First-principles data

[BEEF-vdW] Cu2ZnGeTe3Se (space group Amm2), Cm-ordered, unlike-pair fraction 42% (remark: doubtful: it includes the strain energy of another functional's geometry): configurational energy relative to the ordered Cm structure containing 50% unlike pairs = 6.728 meV atom⁻¹
[SCAN+rVV10] Ta2V2C3 (space group R3m): electronic DOS in a window of about ±0.2 eV centered on the Fermi energy = 0.391 states/eV per atom
[AM05+SOC] UAsTe (space group P4/nmm): electronic DOS in a window of about ±0.2 eV centered on the Fermi energy = 1.900 states/eV per atom, largest atomic spin magnetic moment = 1.685 μ_B, largest magnitude of the atomic orbital moment μL = 2.781 μ_B [experimental value: UAsTe (I4/mmm): ordered moment 1.29 μB (for U, neutron diffraction)]
[MS0] CoPdPt (space group Imm2): net spin moment = 0.89 μB/atom
[WC] Mn8Ge (space group I4/mmm): electronic DOS in a window of about ±0.2 eV centered on the Fermi energy = 1.192 states/eV per atom
[HSE06 hybrid DFT] Cr2MoVN4 (space group P-6m2), under biaxial strain of -0.75% in the (0001) plane: cell volume per atom = 8.4 Å3/atom
[r2SCAN meta-GGA] dimagnesium diphosphate (space group P2_1/c), cell parameters taken from Fe2P2O7: directionally averaged hole effective mass (harmonic mean) = 3.180 m_0
[DFT (PBEsol)] PtAgF6 (space group R-3): ΔHf = -1.26 eV/atom
[r2SCAN-L] Co3AsO8 (space group R-3m), pressurized to 20 GPa (remark: doubtful: the average over energy may be far from the value at the Fermi level itself, and can even change the other way): electronic DOS in a window of about ±0.4 eV centered on the Fermi energy = 0.559 states/eV per atom
[HSE06 hybrid DFT] Ba2SbTaO6 (space group C2/m): ΔHf = -2.59 eV/atom
[r2SCAN+D3(BJ)] ScSiTe3 (space group P-31m): C13 = 9.53 GPa, C33 = 28.07 GPa, C44 = 9.70 GPa, isotropic Poisson ratio (VRH) = 0.227
[r2SCAN+D3(BJ)] nitrosyl bromide (space group Pnma): bulk modulus K = 12 GPa
[DFT (PBEsol)] ZrTi2PtSi4 (space group Pm), -0.8% biaxial strain in the (001) plane: electronic DOS in a window of about ±0.2 eV centered on the Fermi energy = 0.559 states/eV per atom, energy relative to the unstrained structure = 0.822 meV atom⁻¹, average of the two in-plane principal stresses (tension taken as positive) = -1.287 GPa
[r2SCAN meta-GGA] Sc2Al (space group P6_3/mmc), +1% biaxial strain parallel to (10-10), zero out-of-plane strain: mean distance to the closest neighbouring atom = 2.927 Å, shortest Al–neighbor distance in the first coordination shell = 2.833 Å, distance from aluminum to the furthest atom in its first coordination sphere = 3.249 Å
[WC] Ba2PdAu3Ga4 (space group P-4m2) (remark: doubtful: it includes the strain energy of another functional's geometry): ΔHf = -0.64 eV/atom
[DD-RSH-CAM] zirconium(IV) molybdate (space group P-3m1), +2% strain applied along the [11-20] axis (remark: doubtful: the cells may differ in a second way, such as a distortion that only some of them made, so their differences needn't come from the stated change): calculated energy gap = 5.43 eV
[WC] NiCo3Al4 (space group P4/mmm): cell volume per atom = 11.5 Å3/atom
[r2SCAN meta-GGA] Fe2NiPt (space group P4/mmm): net spin moment = 1.78 μB/atom
[r2SCAN meta-GGA] Ni3Cu (space group Pmm2): electronic DOS in a window of about ±0.2 eV centered on the Fermi energy = 0.996 states/eV per atom, mean Fermi velocity ⟨vF⟩ = 2.738 10⁵ m/s, spin polarization P close to the Fermi level = -69.78 %, largest atomic spin magnetic moment = 0.725 μ_B, orbital contribution to the magnetic moment of the most magnetic element = 0.050 μ_B
[PET-OMAD-S (machine-learned potential)] Ca2Ag5Al2 (space group P4/mmm): isotropic shear modulus μ (Hill approximation) = 13.04 GPa, E_VRH = 36.66 GPa, C11 = 87.37 GPa, C12 = 41.22 GPa, C13 = 64.08 GPa, C33 = 78.89 GPa
[PET-OMat-S (machine-learned potential)] Ti4MoRh3 (space group P4/mmm): ΔHf = -0.63 eV/atom
[r2SCAN meta-GGA] CuAuSn8 (space group C222) (remark: doubtful): electronic DOS in a window of about ±0.2 eV centered on the Fermi energy = 0.415 states/eV per atom
[rev-vdW-DF2] Pt3SSe3Te2 (space group Cm), -1% biaxial strain in the (001) plane: cell volume per atom = 22.6 Å3/atom
[DFT (PBEsol)] Co6ZrSi4 (space group P-6m2): cell volume per atom = 11.6 Å3/atom